Computed values

## reaction Cu(P(CH3)3)Cp(g) + 1/2 chd(g) → Cu(s) + 1/2 C6H6(g) + CpH(g) + P(CH3)3(g), chd: 1,3-cyclohexadiene
optB88-vdW//rev-vdW-DF2 results
remark: this method missed its lab check, putting depositions too far uphill
electronic reaction energy: -0.49 eV
reaction free energy with each gas at 1 bar (200 °C): -1.16 eV
reaction free energy with each gas at 1 bar (300 °C): -1.29 eV
reaction free energy with each gas at 1 bar (400 °C): -1.41 eV

## reaction WO2Cl2(g) + 3/2 Si2H6(g) → W(s) + SiCl2(g) + 2 SiO(g) + 9/2 H2(g)
rev-vdW-DF2 results
remark: this method missed its lab check, putting depositions too far uphill
electronic reaction energy: 3.03 eV
reaction free energy with each gas at 1 bar (200 °C): -0.17 eV
reaction free energy with each gas at 1 bar (300 °C): -0.77 eV
reaction free energy with each gas at 1 bar (400 °C): -1.38 eV